Computed values

Sr2Zr3O8 in C2/m, no. 12 by EV93 → orientationally averaged electronic relative permittivity ε_r,∞ 3.771, mean long-wavelength refractive index 1.942
In5Cl2Br3 in C2/m by PBEsol (remark: doubtful) → orientationally averaged electronic relative permittivity ε_r,∞ 7.035, mean long-wavelength refractive index 2.652
Cd4MgS4Se in R3m, +0.8% biaxial strain in the (11-20) plane by r²SCAN (remark: doubtful) → orientationally averaged electronic relative permittivity ε_r,∞ 5.296, mean long-wavelength refractive index 2.301
Cs2InGaSe4 in C2, no. 5 by HLE16 → orientationally averaged electronic relative permittivity ε_r,∞ 3.393, mean long-wavelength refractive index 1.842
Ba2Sb2S5 in P21/c, no. 14 by r²SCAN+D3(BJ) → orientationally averaged electronic relative permittivity ε_r,∞ 6.750, mean long-wavelength refractive index 2.598
LiScAlBiO6 in R3, no. 146, under uniaxial strain of -3% in the [1-100] direction by SOGGA → orientationally averaged electronic relative permittivity ε_r,∞ 5.156, mean long-wavelength refractive index 2.271
KTaF6 in Fm-3m, no. 225, with the lattice vectors of TlTaF6 by r²SCAN → orientationally averaged electronic relative permittivity ε_r,∞ 1.610, mean long-wavelength refractive index 1.269, Δn (n_e − n_o) 0.000
AgGeTaO5 in C2/c, no. 15 by r²SCAN+D3(BJ)-ATM → orientationally averaged electronic relative permittivity ε_r,∞ 4.293, mean long-wavelength refractive index 2.072
tetragonal ZrO2 by r²SCAN+D3(BJ) → orientationally averaged electronic relative permittivity ε_r,∞ 5.085, mean long-wavelength refractive index 2.255, Δn (n_e − n_o) -0.124 [experimental value: electronic permittivity = 4.9 (tetragonal, orientation average); ZrO2 (baddeleyite, P21/c): size of the birefringence = 0.07 (single crystal, at 589 nm); ZrO2 (tetragonal, P42/nmc): refractive index = 2.05 (film, visible region, approximate)]
LiLa2AuO2Se2 in P-4m2, +2.4% biaxial strain in the (001) plane by PBEsol (remark: doubtful) → orientationally averaged electronic relative permittivity ε_r,∞ 7.990, mean long-wavelength refractive index 2.827
ordered Mg0.6Zn0.4S in I-4m2, no. 119 by PBEsol → orientationally averaged electronic relative permittivity ε_r,∞ 4.826, mean long-wavelength refractive index 2.197
BaSrI2Cl2 in R3m, no. 160 by LDA → orientationally averaged electronic relative permittivity ε_r,∞ 3.425, mean long-wavelength refractive index 1.851, Δn (n_e − n_o) -0.007